{"compound": "protolytic elimination of CH₃CHCH₂ from Co(CH₂CHCH₂)(CO)₃ + HI to form CoI(CO)₃ in the gas phase", "method": "CCSD(T)//ωB97X-D3(BJ)", "remark": "the same calculation in ωB97M-V missed its lab check on transition metals' reaction enthalpies; a large T1 diagnostic", "ΔH of reaction at 298 K [kJ/mol]": -27.7}
{"compound": "initially clean Mo(110) with 4.8 N atoms added per nm²", "system": "recoil ejection of Mo from the surface, outward kick perpendicular to the surface on the Mo atom (10 Mo-Mo plus 2 Mo-N surface bonds, 0.94 Å below the top atom), 0.84 nm² supercell at 0 K", "method": "r2SCAN+rVV10 on r2SCAN geometries", "remark": "the same calculation in r2SCAN missed its lab check on differences between elements' cohesive energies", "energy required to fully detach neutral Mo without re-optimisation of any atomic positions [eV]": 8.97}
{"compound": "H-decorated N vacancy close to the interface of Si₃N₄ on Si(001)", "system": "0.3 Å into the a-Si₃N₄ from interface 1", "method": "r²SCAN", "remark": "one site in one model; the defect moves or rebonds away from this site; includes a wider rearrangement of the stack; its depth differs with its charge; not checked against measurements", "E_b vs. free H atom (E_F = E_C of Si, positive if bound) [eV]": 1.79}
{"compound": "cubic gallium(III) arsenide", "system": "pair made of a substitutional selenium impurity at the arsenic site and interstitial hydrogen, μ_tot(q = +2) = 0 μB, μ_tot(q = +1) = 1 μB, q = +1 in a metastable atomic configuration", "method": "r2SCAN + one-dimensional multiphonon theory with HSE06 coupling", "remark": "one charge is never the lowest (negative U); the pair isn't bound at some charges; such values missed their lab check badly, and real capture can be far faster", "σ_p(T = 300 K) for direct multiphonon capture of a hole at a defect of charge +1 [cm²]": 4.2e-18}
{"compound": "hydroxylated monoclinic-phase HfO₂(001) at 7.6 bridging OH per nm²", "system": "reaction O-Zr(NMe2)3* + H2O → O-Zr(NMe2)2(OH)* + HNMe2 (co-reactant's ligand exchange; following O-H* + Zr(NMe2)4 → O-Zr(NMe2)3* + HNMe2; the grafted Zr is bonded to two O and one OH of the surface), in-plane supercell area of 1.06 nm²", "method": "HSE06-D3(BJ)//r2SCAN+rVV10", "remark": "not checked against measurements", "ΔE_ads of the pre-reaction complex (negative when bound) [eV]": -0.92, "reaction energy after byproduct desorption, relative to the separated reactants [eV]": -0.40, "energy of the separated products relative to the separated reactants for the best site identified [eV]": -0.92, "energy of reaction with all products still adsorbed, relative to the isolated reactants [eV]": -1.41, "desorption energy of the gas-phase product [eV]": 1.01}
{"compound": "indium gallium zinc oxide", "space_group": "#160", "system": "substitutional yttrium impurity at the gallium site, ordered cell, neutral defect density 1e20 cm⁻³", "method": "PBEsol (partly with r2SCAN force constants) + T-matrix and Boltzmann transport", "remark": "the same calculation in r2SCAN missed its lab check; the real, disordered material conducts heat much less well", "⟨τ_ph-def⁻¹⟩ at 1.5 THz (mass difference only) [ns⁻¹]": 0.048}
{"compound": "the aqueous oxidation of the Si-Si bond of SiH(SiH3)F-SiH3 (a cluster model of silicon) by ClO⁻", "system": "3 further explicit waters, etchant at 1 mol/L, multistep oxidation", "method": "PBE0-D3(BJ)/SMD//B3LYP-D4", "remark": "this method missed its lab check; the change with temperature is unreliable; only the oxidant's O transfer was searched, and its Cl transfer may be much faster", "common logarithm of the transition-state theory (TST) rate per bond per second in 1 molar etchant at 80 °C": 5.7}
{"compound": "MFM capacitor at 0 V (ferroelectric: Pca21 Hf₀.₅Zr₀.₅O₂ (111), both electrodes: Ir (111))", "system": "6 cation planes thick, ordered alloy, fcc Ir strained to fit the film, abrupt single-domain model, polarization counted from cubic fluorite, with 1 O added for each outermost cation at its top interface, polarized away from the top interface, at the interface that the polarization points toward", "method": "r2SCAN+rVV10", "remark": "not checked against measurements", "distance between the film's outermost cation plane and the first electrode plane [Å]": 2.83, "buckling of the first electrode layer [Å]": 0.19, "electrode Bader charge (half nearest the interface) [e/nm²]": -0.94, "avg. Bader charge, outermost film O [e]": -1.24, "maximum height of the film's O atoms above its outermost cation plane [Å]": 0.83}
{"compound": "niobium trialuminide", "space_group": "#139", "system": "Cl bound to the Al vacancy, lowest-energy Al site", "method": "r²SCAN", "remark": "not checked against measurements", "common logarithm of the vacancy content per matrix atom that puts half of the Cl in Cl–vacancy complexes at 100 °C": -61.9, "common logarithm of the vacancy content per matrix atom that puts half of the Cl in Cl–vacancy complexes at 400 °C": -34.4, "common logarithm of the vacancy content per matrix atom that puts half of the Cl in Cl–vacancy complexes at 800 °C": -21.6}
{"compound": "diamond-cubic germanium", "system": "pair made of a bismuth substitutional and interstitial oxygen, spin magnetic moments of 1 and 0 μB in charge states 0 and -1, respectively", "method": "DD-r2SCAN", "remark": "one charge is never the lowest (negative U); the pair isn't bound at some charges", "ΔQ (0/-1) [amu^½ Å]": 4.74, "max. atomic displacement, 0/-1 [Å]": 0.44}
{"compound": "sinoite (disilicon dinitride oxide)", "system": "pair made of a nitrogen-on-oxygen antisite defect and a nitrogen-on-oxygen antisite defect, charge state +2", "method": "r²SCAN", "Bader partial charge q on one nitrogen atom lying 0.0 Å from the defect center [e]": -0.84, "Bader partial charge q on one nitrogen atom lying 1.3 Å from the defect center [e]": -0.90, "average Bader charge of 2 Si atoms 2.0 Å from the defect center [e]": 3.05, "average Bader charge of 2 N atoms 2.5 Å from the defect center [e]": -2.30, "average Bader charge of 2 Si atoms 2.7 Å from the defect center [e]": 3.05, "average Bader charge of 2 N atoms 2.7 Å from the defect center [e]": -2.27}
{"compound": "a (110) superlattice of perovskite SrTiO3 and SrHfO3", "system": "2 and 2 cation planes in turn, stress-free, space group Pc, pseudocubic axes a ≤ b", "method": "LDA", "remark": "not checked against measurements", "lattice parameter a [Å]": 3.944, "length of lattice vector b [Å]": 3.944, "c-axis length [Å]": 3.980, "cell volume divided by the number of formula units [Å³]": 61.90, "average cation–anion–cation bond angle between linked octahedra [deg]": 160.9}
{"compound": "trinickel silicide", "space_group": "#221", "system": "L1_2 structure, uniaxial tension along [111], all other stress components relaxed", "method": "GGA-PBEsol", "remark": "the same calculation in r2SCAN missed its lab check; in r2SCAN an instability sets in before the peak", "ideal tensile strength σ_ideal at the first Cauchy stress maximum [GPa]": 35.6}
{"compound": "one Nb atom filling a single Ni vacancy 4.2 Å beneath the Al/Ni-terminated (110) facet of NiAl", "method": "r2SCAN+rVV10 on rescaled rev-vdW-DF2 geometries", "remark": "the same calculation in rev-vdW-DF2 missed its lab check on pure metals", "incorporation energy of Nb in place of Ni with respect to crystalline Nb and ferromagnetic crystalline Ni [eV]": 2.48}
{"compound": "hydroxylated α-cristobalite SiO₂(101) with 4.9 single silanols per nm²", "system": "reaction O-Ni(dmap)* + H2O → O-Ni(OH)* + Hdmap (co-reactant's ligand exchange; following O-H* + Ni(dmap)2 → O-Ni(dmap)* + Hdmap; the grafted Ni is bonded to one O of the surface; dmap = 1-dimethylamino-2-propoxo), A = 1.63 nm² per surface cell", "method": "transition-state theory on RPBE//r2SCAN+rVV10", "remark": "r2SCAN+rVV10 missed its lab check on barriers; a higher saddle may lie on the way; the products lie above the transition state; the reference surface isn't in its lowest form; the reference surface relaxed to a lower form", "log10 of the rate constant in s⁻¹ from the adsorbed state at 300 °C": 7.8, "log10 of the rate constant in s⁻¹ from the adsorbed state at 400 °C": 8.5}
{"compound": "CH₃CH(CH₃)NH(ads) → CH₃CH(CH₃)N(ads) + H(ads) on CoSi₂(110) with mixed Co/Si termination", "method": "harmonic transition-state theory on rev-vdW-DF2", "remark": "this method missed its lab check on barriers", "log10 of the forward rate constant in s⁻¹ at 200 °C": 3.3, "log10 of the forward rate constant in s⁻¹ at 300 °C": 5.0, "log10 of the forward rate constant in s⁻¹ at 400 °C": 6.2, "log10 of the reverse rate constant in s⁻¹ at 300 °C, per site at unit coverages": 4.7}
{"compound": "reaction SiH3N(CH3)2* → SiH2N(CH3)2* + H* on Si-terminated C54-TiSi2(111) precovered with 3.9 (Cp) per nm²", "system": "in-plane cell area 1.82 nm²", "method": "harmonic transition-state theory on rev-vdW-DF2", "remark": "this method missed its lab check on clean surfaces' barriers; the layer has a lower arrangement that the search missed; getting through the layer probably has a higher barrier; may be too fast, as any rise to the separated fragments isn't counted", "common logarithm of the reaction probability per surface collision from the gas phase at 300 °C, layer blocking not included": -8.1}
{"compound": "alpha-aluminium oxide", "system": "substitutional tantalum impurity at the aluminum site, charge +1, spin 1/2, about C1 symmetry, nucleus: O with 3 Al at 1.86 to 2.04 Å and 1 Ta at 2.09 Å, 2.09 Å from the atom with the most spin", "method": "PBEsol on HSE06 geometries", "a_iso(¹⁷O) [MHz]": -4.05, "¹⁷O dipolar hyperfine coupling T (A∥ = a_iso + 2T) [MHz]": -5.00, "quadrupolar coupling constant χ of oxygen-17 [MHz]": 2.63, "site spin magnetisation (Voronoi-cell integration) [electrons]": 0.048}
{"compound": "HfZrO4", "space_group": "P-1", "system": "Ag on Zr's site, an ordered alloy", "method": "r2SCAN with HSE06 band edges", "remark": "a further charge may be stable", "highest stable charge state [e]": 1, "lowest stable charge state [e]": -3}
{"compound": "β-gallia", "space_group": "#12", "system": "substitutional molybdenum impurity at the gallium site, charge +2, spin 1/2, on the Ga site with 6 O at a mean 2.00 Å, about Cs symmetry, nucleus: Ga with 4 O at 1.81 to 1.89 Å, 3.37 Å from the atom with the most spin, mean of 2 alike", "method": "DD-PBE0 on HSE06 geometries", "nuclear quadrupole coupling constant (NQCC) of gallium-69 [MHz]": 26.8, "site spin magnetisation (Voronoi-cell integration) [electrons]": 0.007}
{"compound": "amorphous In-Ga-Zn oxide (In:Ga:Zn = 3:2:1)", "system": "O atom (bonded to 2 Ga and 1 Zn; 3.69 Å from the defect) at interstitial H (charge +1; as a hydroxyl; nearest metals Ga at 2.5 Å, In at 2.7 Å, Zn at 2.8 Å, Ga at 3.1 Å and In at 3.1 Å)", "method": "r²SCAN", "remark": "not checked against measurements; a learned potential made the glass; includes a lasting rearrangement of the glass; without the cell's charged background, about 0.2 eV higher per unit of positive charge; with the core hole its sign may differ", "O 1s XPS binding energy shift (initial-state approximation) referenced to the mean of all O sites in the defect-free film [eV]": 0.54, "defect-induced initial-state shift in the O 1s binding energy of the same atom [eV]": 0.08}
{"compound": "the aqueous cleavage of the Si-N bond of Si(NH2)3-NH2 (a cluster model of silicon nitride) by acid hydrolysis with H3O⁺", "system": "1 further explicit water, etchant at 1 mol/L, associative path", "method": "PBE0-D3(BJ)/SMD//B3LYP-D4", "remark": "this method missed its lab check; with so few waters the barrier may be far off; ωB97M-V's Si-N barriers are far below those from measured etch rates", "activation free energy at 25 °C (largest rise from the reactants or any earlier minimum) [kJ/mol]": 35.6, "common logarithm of the transition-state theory (TST) rate per bond per second in 1 molar etchant at 25 °C": 6.6}
{"compound": "gas-phase dissociative ionization e⁻ + P(SiMe3)Cl2 → PCl2⁺ + SiMe3 + 2 e⁻", "method": "PBE0-D3(BJ)//ωB97X-D3(BJ)", "remark": "not checked against measurements", "thermochemical threshold at 0 K [eV]": 11.51}
{"compound": "3C-silicon carbide", "space_group": "#216", "system": "substitutional fluorine impurity at the carbon site, spin magnetic moments of 0 and 1 μB in charge states +3 and +2, respectively", "method": "r²SCAN", "ΔQ (+3/+2) [amu^½ Å]": 0.52, "max. atomic displacement, +3/+2 [Å]": 0.10}
{"compound": "the product complex of the gas-phase ligand exchange VCl4 + AlI3 → VCl3I + AlClI2", "system": "doublet", "method": "ωB97X-D3(BJ)", "Al–Cl separation for the bond created by the reaction [Å]": 2.19, "Mayer bond order for the aluminum–chlorine bond established in the course of the reaction": 0.81}
{"compound": "Si(111):H (1 H per top Si)", "system": "etch step (*Si)3Si(OCH3) + HCl(g) → (*Si)2SiCl(OCH3) + *SiH (HCl breaking the Si-Si back bond), simulation cell of 1.15 nm²", "method": "transition-state theory on RPBE//r2SCAN+rVV10", "remark": "r2SCAN+rVV10 missed its lab check on barriers", "log10 of the rate of passage through the TS in s⁻¹ per free site from the gas-phase reactant at 1 Torr and 25 °C": -30.0, "log10 of the rate of passage through the TS in s⁻¹ per free site from the gas-phase reactant at 1 Torr and 250 °C": -15.9, "log10 of the rate of passage through the TS in s⁻¹ per free site from the gas-phase reactant at 1 Torr and 600 °C": -8.2}
{"compound": "bixbyite In2O3", "space_group": "Ia-3", "system": "C on O's site next to interstitial H, net spin 0 μB at charge +3 and 1 μB at charge +2, in a metastable form at charge +3", "method": "HSE", "remark": "it has rearranged away from the named sites; one charge is never the lowest (negative U)", "(+3/+2) level relative to the valence band maximum [eV]": 1.34, "(+3/+2) level's depth below the conduction band minimum [eV]": 1.27}
{"compound": "molybdenite (molybdenum(IV) sulfide)", "space_group": "#194", "system": "substitutional nitrogen impurity at the sulfur site, 2H polytype, at the measured lattice, charge -1, C3v symmetry, local vibrational mode: the 3rd highest of 3, mostly of atoms other than the defect's N, in a phonon gap", "method": "r²SCAN", "remark": "its lab check passed, but had no case like this", "mode frequency (harmonic) [1/cm]": 260}
{"compound": "amorphous Ga-Zn oxide (Ga:Zn = 1:5)", "system": "O atom (bonded to 4 Zn; to 5 Zn without the defect; 3.24 Å from the defect) at an O vacancy (charge 0; the missing O was bonded to 1 Ga and 2 Zn; nearest metals Zn at 1.6 Å, Zn at 1.6 Å, Ga at 2.4 Å, Zn at 2.7 Å and Zn at 2.8 Å)", "method": "HSE06 on r2SCAN geometries", "remark": "such values missed their lab check; a learned potential made the glass", "oxygen-17 quadrupolar coupling C_Q [MHz]": 4.34}
{"compound": "zirconium diboride", "space_group": "#191", "system": "gallium diffusion via vacancies, substitutional on the Zr site, paired with V_Zr", "method": "r²SCAN", "net Bader charge of the Ga atom in the transition state [e]": 0.49, "magnetic moment of Ga at the transition state [Bohr magnetons]": 0, "relaxation volume ΔV_rel at the transition state [Å³]": 0.3, "shortest Ga–B separation in the transition-state geometry [Å]": 2.30, "shortest Ga–Zr separation in the transition-state geometry [Å]": 2.66}
{"compound": "reaction Ir(EtCp)(CO)2* → Ir(CO)2* + (EtCp)* on Ir(111) precovered with 5.6 NH per nm²", "system": "in-plane cell area 1.61 nm²", "method": "rev-vdW-DF2", "remark": "this method missed its lab check on clean surfaces' barriers; the layer has a lower arrangement that the search missed; the barrier may be too high, as the path starts above the reactants' lowest state; the layer rearranges into a higher form than its reference, and a lower one may exist; the search may have missed a lower arrangement of the layer; no saddle, and the path may rise further", "barrier along the proposed path, relative to the gas-phase reactant [eV]": -1.88}
{"compound": "HfO₂/SiO₂ on strained Si₀.₅Ge₀.₅(001) with the in-plane lattice constant of Si", "system": "O atom (bonded to 2 Si at 1.64 to 1.65 Å with an angle of 167°; 2.6 Å into the amorphous SiO2 from the Si0.5Ge0.5/SiO2 interface at the channel's lower face) in a stack", "method": "HSE", "remark": "one small model of the interface; the alloy is an ordered stand-in", "oxygen partial atomic charge (IAO scheme, ground state) [e]": -0.91}